DFT results

rhombohedral TiBaO₃, interstitial Co atom by DFT-HSE06 (remark: a lower state may be missing; the carriers may be the host's own; a charge may not be stable; a further charge may be stable; this method missed its lab check) -> most positive stable charge state 5 e, lower limit of the stable charge states -1 e
MoAl₅ [No. 167], pair made of an interstitial N atom and an Al vacancy, vacancy on the 12c Al site, in a hole beside the vacant site by DFT-r2SCAN (remark: probably only metastable against splitting into two defects) -> relaxation volume in a 192-site supercell 7.1 Å3, shortest defect–Al distance 1.81 Å, distance from the N defect atom to the center of the vacant site 2.32 Å
the reaction N2O* → NO* + N* on Ru(0001) precovered with 2.0 CH2CHCHCH2 per nm², 1.02 nm² cell by harmonic transition-state theory on RPBE//rev-vdW-DF2 -> log₁₀ of the forward rate constant kf (s⁻¹) at 200 °C 11.8, log₁₀ of the forward rate constant kf (s⁻¹) at 300 °C 12.0, log₁₀ of the forward rate constant kf (s⁻¹) at 400 °C 12.2, log10 of the backward rate constant in site⁻¹ s⁻¹ at 300 °C and unit coverages -5.6, log10 of the reactive sticking probability at 300 °C, assuming no blocking by the layer -1.6
amorphous In-Ga-O with In:Ga = 1:2, O atom (neighbours Ga at 1.86 Å (which has 4 O), Ga at 1.88 Å (5 O), In at 2.10 Å (5 O)), defect-free, quenched sample 1, 1 eV broadening, energy scale calibrated to ZnO's measured peak by r2SCAN with half a core hole (remark: such values missed their lab check; a learned potential made the glass) -> O K-edge onset energy (σ = 0.25 Mb) 531.88 eV, O K-edge absorption centroid position in the 528–548 eV window 539.35 eV, O K-edge NEXAFS peak position (1st of 3) 534.2 eV, O K-edge NEXAFS peak energy (2nd peak out of 3) 536.0 eV, energy of the 3rd of 3 peaks in the O K-edge XAS spectrum 541.9 eV
tetragonal SrTiO3 [I4/mcm], Ag on Ti's site, net spin 1 μB at charge -2 and 0 μB at charge -3 by DFT-r2SCAN (remark: depends on the cell's size; may include a distortion of the host itself; such barriers missed their lab check, and real ones can be far lower) -> Eb,n (classical, CC diagram, q = -2 before capture) 0.01 eV, electron capture barrier from Marcus theory (initial charge state -2) 0.01 eV, Marcus barrier for valence-band hole capture by the -3 charge state 0.19 eV
bare (110)-oriented tungsten surface, ordered monolayer of the phosphonic acid C11H23O3P (R-PO(OH)2 → RPO3H* + ½ H2, R = undec-10-enyl), 4.04 molecules per nm², 2 per cell by rev-vdW-DF2 (remark: not checked against measurements) -> energy change per molecule on reaction of the gas with the uncoated surface (negative if energy is released) -3.54 eV, areal reaction energy ΔE/A (uncoated surface and gas as reference, ΔE < 0 favorable) -14.3 eV/nm², work function of the unfunctionalized surface 5.12 eV
ZnGaInO₄ [No. 10], pair made of a Li dopant on a Zn site and a Zn antisite on the Ga site, Ga and Zn ordered in rows, charge +1, spin 3/2, about C1 symmetry, nucleus: In with 6 O at 2.15 to 2.24 Å, 4.45 Å from the atom with the most spin by r2SCAN on HSE06 geometries (remark: the isotropic part lacks core polarization) -> ¹¹⁵In isotropic hyperfine constant -26.5 MHz, anisotropic ¹¹⁵In hyperfine interaction constant b (A∥ = a + 2b) 0.41 MHz
theta-Al₂O₃, oxygen divacancy, charge -1, spin 1/2, on the O site with 3 Al at a mean 1.83 Å and the O site with 3 Al at a mean 1.79 Å, about C1 symmetry by PBEsol on HSE06 geometries -> net unpaired spin on all aluminum atoms combined 0.68 electrons, net unpaired spin on all oxygen atoms combined 0.32 electrons
interstitial H atom in the vicinity of the a-HfO₂/a-Al₂O₃ interface, 1.1 Å into the amorphous Al2O3 from interface 1, bonded to 1 O at charge +1, bonded to 1 Al + 1 Hf at charge -1 by DFT-r2SCAN (remark: one site in one model; a metastable level in HSE06; the same calculation in HSE06 missed its lab check) -> (0/-1) charge transition level above the a-HfO₂ VBM 1.33 eV
one excess H₂O, molecular or hydrolysed into two hydroxyls, in a-GaZnO (Ga:Zn = 5:1), at a site beside a void where it rests at charge 0 as a whole molecule, with O bonded to Ga at 1.96 Å, Fermi level at the conduction band minimum, against water vapour by HISS (remark: a learned potential made the glass; not checked against measurements, and a related check on crystals missed; without dispersion; one site in one model) -> E_f (q = 0) -1.36 eV
exchange reaction HfH₂F₂(g) + BH₃(g) → HfH₃F(g) + BH₂F(g) by PBE0-D3(BJ)//ωB97X-D3(BJ) (remark: not checked against measurements) -> H(products) − H(reactants) at 298 K 90.8 kJ mol⁻¹
reaction MoO2(acac)2* → MoO(acac)2* + O* on Mo(110) precovered with 1.1 acac per nm², 1.75 nm² cell, acac: acetylacetonate by optB88-vdW//rev-vdW-DF2 (remark: the same calculation in rev-vdW-DF2 missed its lab check on clean surfaces' barriers; the saddle has no imaginary mode on a rigid slab; the search may have missed a lower arrangement of the layer; the clean surface's value is doubtful) -> transition-state destabilization relative to the clean surface, both energies referenced to the gas (positive = less stable) -0.07 eV
ZrO₂:La (Pca2₁, 6.25% cation-site substitution, 1.56% of O sites vacant for charge balance), clamped to the polar phase's (001) plane at -2% biaxial strain, in its own lowest orientation, one quasi-random Zr30La2O63 cell by HSE06 on r2SCAN+rVV10 geometries (remark: not checked against measurements) -> calculated band-gap energy (counting any defect levels) 4.98 eV
amorphous Ga-Zn-O with Ga:Zn = 1:2, O atom (bonded to 1 Ga and 2 Zn; 3.93 Å from the defect) at an O vacancy (charge +2; the missing O was bonded to 1 Ga and 2 Zn; nearest metals Zn at 2.3 Å, Zn at 2.6 Å, Ga at 2.9 Å, Zn at 3.1 Å and Zn at 3.1 Å) by LAK on r2SCAN geometries (remark: such values missed their lab check; a learned potential made the glass) -> C_Q(¹⁷O) 3.78 MHz
α-cristobalite SiO₂(101) surface with 4.9 single silanol groups per nm², gain peak (mostly the rock of CH3 bonded to N) in the infrared difference spectrum (after less before, reacting groups only, field normal to the surface, 20 cm-1 line width) of the step O-H* + HfCp(NMe2)3 → O-Hf(NMe2)3* + CpH, 1.6 nm² cell by r2SCAN+rVV10 (remark: not checked against measurements; the product may have lower forms) -> IR intensity gained per cell (single-line equivalent at equal height) 12 km/mol
bare Al(111), surface Al atom (bonded to 6 Al, and to F of the adsorbate; 0.4 Å above the adsorbate-free surface's top heavy atom) beside reacted hexafluorobutadiene (split into 2 × F (on Al) and C4F4 (on Al)), coverage 0.91 per nm² by RPBE ΔSCF on r2SCAN+rVV10 geometries (remark: its lab check passed, but had no case like this; other products may be lower) -> Al 2p3/2 binding energy (referenced to the Fermi level, calibrated to one measured line) 72.89 eV, aluminum 2p3/2 core-electron binding energy shift (ΔCEBE) from the same level in the substrate 0.24 eV
a single Al adatom on bare monoclinic ZrO2(-111) by DFT-PBEsol (remark: the same calculation in r2SCAN+rVV10 missed its lab check on barriers) -> adatom migration barrier for hopping in the most favourable direction 0.909 eV, surface migration energy by the hopping mechanism, second easiest direction 1.130 eV
splitting of adsorbed CO₂ into adsorbed CO and one oxygen adatom on the silicon-terminated (210) face of HfSi (axis lengths b < c < a) by rev-vdW-DF2 (remark: not checked against measurements) -> reaction energy at infinite separation of the adsorbed species -1.05 eV
amorphous In-Ga-Zn oxide (In:Ga:Zn = 2:1:2), O atom (bonded to 2 In, 1 Ga and 1 Zn at 2.00 to 2.43 Å), defect-free, quenched sample 6 by HSE06 on r2SCAN geometries (remark: such values missed their lab check; a learned potential made the glass) -> C_Q(¹⁷O) -3.75 MHz
cubic Y2O3 [Ia-3], Ge on Y's site next to a vacancy of O, charge -3, on the Y site with 6 O at 2.25 to 2.33 Å, atom: O with 1 Ge at 1.94 Å and 3 Y at 2.20 to 2.30 Å, 1.9 Å from the defect by r2SCAN ΔSCF (remark: such values missed their lab check) -> O 1s binding energy shift with respect to the pristine bulk -0.60 eV, initial-state term of ΔEB(O 1s) (defective minus perfect crystal) -0.33 eV, core-hole screening component of the oxygen 1s XPS chemical shift vs. the defect-free crystal -0.27 eV
amorphous In-Ga oxide (In:Ga = 2:1), O atom (bonded to 3 In; 3.21 Å from the defect) at an O vacancy holding one H (charge -1; as H on metal; the missing O was bonded to 2 In and 1 Ga; nearest metals In at 1.9 Å, In at 2.0 Å, Ga at 2.8 Å, In at 3.4 Å and In at 3.4 Å) by DFT-r2SCAN (remark: such values missed their lab check; a learned potential made the glass; it may ionize in a larger cell; metals trap two of the electrons, and in HSE06 such forms are almost never as stable as charge +1; includes a lasting rearrangement of the glass) -> C_Q(¹⁷O) 3.06 MHz, quadrupole asymmetry parameter η 0.78
SiCl₄ adsorbed on Ni-terminated δ-Ni₂Si(100) (axes b < a < c) precovered with 2.9 CH₂CHCH₂ per nm², 1.05 nm² cell by optB88-vdW//rev-vdW-DF2 (remark: the same calculation in rev-vdW-DF2 missed its lab check on clean surfaces; it binds differently on the clean surface) -> change in adsorption energy relative to the clean surface (positive = weaker binding) 0.33 eV
gas-phase protolysis Si(CH3)(N(CH3)2)(NH2)2 + NH3 → Si(N(CH3)2)(NH2)3 + CH4 by transition-state theory with Eckart tunneling on r2SCAN-D4//ωB97X-D3(BJ) (remark: the same calculation in ωB97M-V missed its lab check on rates) -> log₁₀ of the rate coefficient in cm³ molecule⁻¹ s⁻¹ at 100 °C in the high-pressure limit -38.0, log₁₀ of the rate coefficient in cm³ molecule⁻¹ s⁻¹ at 200 °C in the high-pressure limit -33.1, log₁₀ of the rate coefficient in cm³ molecule⁻¹ s⁻¹ at 300 °C in the high-pressure limit -29.7, log₁₀ of the rate coefficient in cm³ molecule⁻¹ s⁻¹ at 400 °C in the high-pressure limit -27.4
polar o-phase (Pca21) Hf₀.₅Zr₀.₅O₂ (111) layer between two grounded Ir (111) contacts, 6 cation planes thick, ordered alloy, fcc Ir strained to fit the film, abrupt single-domain model, polarization counted from cubic fluorite, polarized from bottom to top, with one O vacancy just above cation plane 1 from the bottom (by its place in the cubic fluorite), on a site that is fourfold in the bulk, one per 45 Å², neutral cell, planes counted from the interface that the polarization points away from by r2SCAN+rVV10 (remark: not checked against measurements) -> PDOS of cation plane 1 at the Fermi level 0.069 per eV per cation, PDOS of cation plane 2 at the Fermi level 0.0034 per eV per cation, PDOS of cation plane 3 at the Fermi level 0.00018 per eV per cation, PDOS of cation plane 4 at the Fermi level 0.00021 per eV per cation, PDOS of cation plane 5 at the Fermi level 0.0040 per eV per cation, PDOS of cation plane 6 at the Fermi level 0.073 per eV per cation
acid hydrolysis of the Ge–O bond in Ge(OH)₃-OSiH₃ (a cluster model of SiGe oxide) with aqueous H₃O⁺, 6 further explicit waters, etchant at 1 mol/L, associative path by ωB97M-V/SMD//B3LYP-D4 (remark: this method missed its lab check; probably too high, as the hydronium must stay beside the bond) -> maximum Gibbs energy rise from the reactants or any minimum to a later transition state at 25 °C 47.2 kJ mol⁻¹, per-bond log10 TST rate (rate in s⁻¹) for 1 M etchant at T = 25 °C 4.5, log_10 of the second-order transition-state theory rate constant per bond in M⁻¹ s⁻¹ (25 °C, dilute limit) 4.5
vitreous Hf₂Si₂O₅N₂, reaction Hf-O + HCl → Hf-Cl + H-O of one molecule with one Hf-O bond, at one 1.96 Å bond picked for a low product, with the attacked Hf bonded to 6 O, and the leaving O to 2 Hf at an angle of 147° to the bond by r2SCAN+rVV10 (remark: this method missed its lab check on reaction energies; a learned potential made the glass; other bonds change too; the search is unsure in glasses with a metal; the molecule splits at another bond first; the attacked bond doesn't fully break) -> reaction energy relative to the gas-phase molecule and the pristine glass (negative = exothermic) -1.92 eV
intermediate INT1 of aqueous-phase Si–N bond scission by H₂F₃⁻ in the Si3N4 model cluster Si(NHSiH₃)(NH₂)₂-NHSiH₃, 3 further explicit waters, etchant at 1 mol/L, associative path; at this point: adduct by ωB97M-V/SMD//B3LYP-D4 -> Wiberg bond index of the Si–N bond to the leaving group 0.75, IAO net charge q(Si) of the central atom 1.76 e, intrinsic atomic orbital (IAO) charge of the departing nitrogen -1.19 e, Si-F WBO (newly formed bond) 0.45
excess La atom in non-crystalline Y₂O₃, charge +3, mean over cells by r2SCAN+rVV10 on r2SCAN geometries (remark: not checked against measurements; a learned potential made the glass; may be too low, as a lower state was found; a lower path may be missing) -> barrier for 10 Å migration out of its deepest site 5.26 eV
product complex of the gas-phase reaction Hf(CH3)2Cp2 + SiCl(OSiH3)3 → Hf(CH3)2CpCl + Si(OSiH3)3(cyclo[CHCHCHCHCH]), singlet; second reactant: a molecular model of a chloride; surface modeled: silica by ωB97X-D3(BJ) -> distance between the Si and C atoms that become bonded in the reaction 1.87 Å, Mayer bond order of the Si–C bond formed in the reaction 0.96
ordered Hf₀.₅Zr₀.₅O₂ [No. 7], pair made of an Al dopant on a Hf site and a Ta dopant on a Hf site, an ordered alloy, in its lowest form at each charge by DFT-HSE06 (remark: the supercell may bias an open shell's anisotropy; it may have changed its form; not checked against measurements) -> (0/-1) charge transition level above the VBM at -2% biaxial strain in the (001) plane 5.009 eV
rutile TiO2 [P42/mnm], Fe on Ti's site, net spin 4 μB at charge +2 and 3 μB at charge +1 by DD-r2SCAN (remark: one charge is never the lowest (negative U); the spin is unsure; depends on the cell's size; such values missed their lab check) -> effective mode energy in charge state +2, one-dimensional +2/+1 configuration coordinate 31 meV, relaxation energy in charge state +1, from the equilibrium geometry of charge state +2 0.99 eV, Huang–Rhys factor in charge state +1, starting from the geometry of charge state +2 24, effective mode energy in charge state +1, one-dimensional +2/+1 configuration coordinate 34 meV, emission FWHM at 0 K for electron capture in charge state +2 0.52 eV
bixbyite In₂O₃ [No. 206], pair made of a Hf dopant on an In site and a N dopant on an O site, in its lowest form at each charge by DD-r2SCAN (remark: the pair may not be bound; not checked against measurements) -> relaxation volume (charge state +1, electron reservoir at the VBM) 1.8 Å3, relaxation volume in charge state +1 with the Fermi level at the conduction band minimum 7.5 Å3